Calculated properties

| Formula | Space group | System | Theory | Remark | Result |
|---|---|---|---|---|---|
| Y$_3$ZrIr$_2$Rh$_2$ | #123 | 4/4 SL | DFT-LDA | doubtful: differences from other cells or methods may come from unequal k-meshes, smearings or other settings | DOS within ~0.4 eV of E$_F$ 0.497 states/eV per atom |
| Nb$_4$Mn$_3$Fe | #47 | - | r2SCAN meta-GGA | - | DOS within ~0.4 eV of E$_F$ 0.526 states/eV per atom; spin polarization ratio near the Fermi energy 28.61 %; largest local spin magnetic moment μ$_{spin}$ 1.665 μB |
| Sc$_6$In$_2$CN | #123 | 2/2 SL | DFT (PBEsol) | - | DOS within ~0.4 eV of E$_F$ 0.365 states/eV per atom |
| NbMoS$_4$ | #160 | 2/2 SL | GFN1-xTB (tight binding) | - | DOS within ~0.4 eV of E$_F$ 0.461 states/eV per atom |
| U$_2$CuAuSn$_2$ | #187 | 1/1 SL | r2SCAN meta-GGA | - | DOS within ~0.4 eV of E$_F$ 0.881 states/eV per atom; spin polarization ratio near the Fermi energy 44.05 %; largest local spin magnetic moment μ$_{spin}$ 2.450 μB |
| Sc$_2$Os$_3$Co | #166 | - | optB88-vdW | - | DOS within ~0.4 eV of E$_F$ 0.958 states/eV per atom; spin polarization ratio near the Fermi energy -15.56 %; largest local spin magnetic moment μ$_{spin}$ 0.505 μB |
| Y$_3$PdZn$_2$ | #123 | - | WC | - | DOS within ~0.4 eV of E$_F$ 0.703 states/eV per atom |
| CrFeIr$_6$ | #51 | 2/2 SL | r2SCAN+SOC | not the ground state | DOS within ~0.4 eV of E$_F$ 0.782 states/eV per atom; largest local spin magnetic moment μ$_{spin}$ 3.177 μB; maximum absolute site-resolved orbital moment m$_{orb}$ 0.082 μB |